OH-terminated amorphous SiO2 (4.1 OH/nm²), reaction O-H* + (O)2InMe* → (O)3In* + CH4 (later ligand exchange; following O-H* + InMe3 → O-InMe2* + CH4 and then O-H* + O-InMe2* → (O)2InMe* + CH4; the grafted In is bonded to two O of the surface), periodic surface cell, 1.45 nm²
functional: HSE06-D3(BJ)//r²SCAN+rVV10
remark: r2SCAN+rVV10 missed its lab check on barriers; may be largely strain; one patch of a glass that a learned potential made
E_a, largest rise from a local minimum to a saddle point: 1.50 eV